Crystal; System; Method; Remark; Transition level above valence band of amorphous In2O3 (+3/+1) [eV]
Hf_In defect near the interface between amorphous HfO2 and the amorphous In2O3 beneath it; 3.0 Å into the amorphous In2O3 from interface 1, at a site bonded to 6 O; HISS; "one site in one model; includes a wider rearrangement of the stack; involves a charge at which the stack's own anions bond to each other; not converged with the cell's size"; 1.56